First-principles data

r²SCAN predicts that an interstitial argon atom in nickel monoaluminide (Pm-3m, no. 221) (Ar at its preferred site, with 4 Ni and 2 Al in its coordination shell) has a smallest ħω of the three localized Ar modes in a rigid host lattice of 35 meV, a second-lowest of the three local vibrational mode energies of Ar (host atoms fixed) of 36 meV and a highest of the three localised-mode energies of argon (frozen host) of 38 meV.